Simulation summary

[mBEEF] Ba2Mg2ScBi4 intermetallic (C2/m): mean density of states in a window of roughly ±0.2 eV centred on EF = 0.230 states/eV per atom
[r2SCAN] Ca6AuAg intermetallic (I4/mmm), (100) surface plane, 5.2 Å thick: mean density of states in a window of roughly ±0.2 eV centred on EF = 0.955 states/eV per atom